Calculated properties

| Crystal | Symmetry | Functional | Remark | net magnetization [Bohr magnetons per atom] |
|---|---|---|---|---|
| AlSb₁₅Br₄₈ | Cm | HSE06+D3 | - | 0.00 |
| barium tin osmium oxide (Ba₄Sn₁₁OsO₁₆) | P1 | r²SCAN | the magnetic order is undecided | 0.06 |
| Mn-Co-Ga compound Mn₂Co₃Ga | Immm | r²SCAN | the magnetic order is undecided | 1.40 |
| ZrOS | P213 | r²SCAN | - | 0.00 |
| ScFeSi | Pnma | GGA-PBEsol | - | 0.00 |
| GeTe₂ | I4/mcm | r²SCAN+rVV10 | - | 0.00 |
| 9R-BaMnO₃ | - | r²SCAN+U | - | 0.00 |
| Cu2BeGeSe4 | I-42m | r²SCAN+rVV10 | - | 0.00 |
| Hf₂InC MAX phase | - | r²SCAN | - | 0.00 |
| nickel cobalt oxide (NiCo₃O₈) | R3̄m | r²SCAN+U+rVV10 | - | 0.00 |
| rubidium cadmium hafnium fluoride (RbCdHfF₇) | Cmcm | r²SCAN | - | 0.00 |
| magnesium tin selenide (Mg₂SnSe₄) | Pnma | r²SCANh | - | 0.00 |
| thorium rhodium boride (ThRh₄B₄) | P4₂/nmc | GGA-PBEsol | - | 0.00 |
| cubic HfO₂ | Fm3̄m | r²SCAN | - | 0.00 |
| calcium platinum silicide (Ca₂Pt₃Si) | R3̄m | r²SCANh | - | 0.00 |
| AgGe2Sb3 | Cc | r²SCAN+rVV10 | - | 0.00 |
| BaPbBr₂F₂ | P4mm | HSE | - | 0.00 |
| Ni-Rh compound Ni₂Rh₁₃ | P1̄ | r²SCAN | the magnetic order is undecided | 0.27 |
| CaCo2Si3 | Cmcm | r²SCAN+rVV10 | - | 0.00 |
| Tl₄SiS₄ | Cc | r²SCAN | - | 0.00 |
| strontium nickel arsenide (SrNi₄As₂) | R3̄m | r²SCAN+rVV10 | - | 0.00 |
| Zr(SO4)2 | Pnma | r²SCAN+rVV10 | - | 0.00 |
| calcium zinc zirconium oxide (Ca₇ZnZr₁₂O₃₂) | Cm | r²SCAN | - | 0.00 |
| Y-Ag compound Y₂Ag₅ | Ibam | r²SCAN | - | 0.00 |